Computed values

Formula; Symmetry; Case; Functional; Remark; Result
amorphous In-Ga-Zn oxide (In:Ga:Zn = 3:2:1); -; "O atom (bonded to 2 In and 1 Zn; 2.77 Å from the defect) at interstitial H (charge -1; as H on metal; nearest metals In at 1.7 Å, In at 2.0 Å, Ga at 2.6 Å, Ga at 2.7 Å and Ga at 3.5 Å)"; HSE06 on r2SCAN geometries; "such values missed their lab check; a learned potential made the glass; usually not the lowest form at this charge"; C_Q(¹⁷O) 5.20 MHz
Ti₃AlC(001)/a-HfO₂/Ti₃AlC(001) MIM structure; -; mean line of the regular O atoms 3 to 5.5 Å from the metal in the amorphous HfO2 in a stack; PBEsol on r2SCAN geometries; one small model of the interface; standard deviation of the initial-state O 1s core-level shift across atoms 0.31 eV
glassy In₂O₃; -; "O atom (bonded to 3 In; 3.32 Å from the defect) at an O vacancy holding one H (charge +1; as H on metal; the missing O was bonded to 3 In; nearest metals In at 1.6 Å, In at 2.2 Å, In at 2.4 Å, In at 3.1 Å and In at 3.8 Å)"; LAK on r2SCAN geometries; "such values missed their lab check; a learned potential made the glass; includes a lasting rearrangement of the glass"; C_Q(¹⁷O) 4.75 MHz
hydrogenated amorphous silicon carbonitride (SiCN:H) with 21% H (modelled as Si46N32C26H28); -; one CO molecule, at one cell's lowest site, centred 2.15 Å from the nearest atom of the undisturbed glass, closest contact O to H 2.08 Å; PBE0-D3(BJ) on r2SCAN+rVV10 geometries; "not checked against measurements; the glass is a bond-switching model; for the intact gas, which may also react with the glass"; solution energy E_sol (gas-phase reference, negative = bound) 0.06 eV
amorphous indium gallium zinc oxide with an atomic ratio of In:Ga:Zn = 1:1:4; -; O atom (neighbours Zn at 1.99 Å (which has 4 O), Zn at 2.01 Å (4 O), Zn at 2.11 Å (4 O), In at 2.18 Å (6 O)), quenched structure 4, no defects, broadening of 1 eV, energy axis shifted so the ZnO peak matches experiment; LAK with a full core hole on r2SCAN geometries; "not checked against measurements; a learned potential made the glass"; "absolute height of the 1st of 3 peaks in the oxygen K-edge absorption spectrum 1.10 Mb; O K-edge XAS intensity at the top of peak 2 of 3 (as a cross section) 0.72 Mb; O K-edge absorption cross section at the 3rd of 3 peaks 0.39 Mb"
Si; -; Nᵢ–Oᵢ complex, minimum-energy configuration at every charge state; DFT (r2SCAN); -; "defect relaxation volume in charge state +1 at EF = E_VBM 13.3 Å³; defect relaxation volume in charge state +1 at EF = E_CBM 10.5 Å³; minimum dE_f/dε over defect orientations for biaxial tensile strain in the (001) plane, q = +1, EF at the VBM -196 meV/%; largest (most positive) strain derivative of the formation energy among defect orientations, (001) biaxial tension, charge state +1, Fermi level at the valence band maximum 87 meV/%; minimum ∂E_form/∂ε over orientations, uniaxial tension along [110] with lateral relaxation, charge state +1, Fermi level at Ev -141 meV/%; upper limit over orientations of the formation energy vs. tensile strain slope, uniaxial stress along [110], charge +1, Fermi energy at the valence band edge 90 meV/%"
NbN; P-6m2; Ru_Nb center, element-rich limits at μi = μi(pure element) or where a vacancy formation energy reaches zero, other compounds neglected; optB86b-vdW on r2SCAN geometries; not checked against measurements; "Ru impurity formation energy in the Nb-rich limit, referenced to bulk Ru 3.71 eV; Ru impurity formation energy in the N-rich limit, referenced to bulk Ru 1.04 eV"
gas-phase dissociative ionization e⁻ + Ta(NtBu) → Ta⁺ + NtBu + 2 e⁻; -; -; PBE0-D3(BJ)//ωB97X-D3(BJ); "not checked against measurements; an atom's spin-orbit lowering may be too small"; thermochemical threshold at 0 K 13.08 eV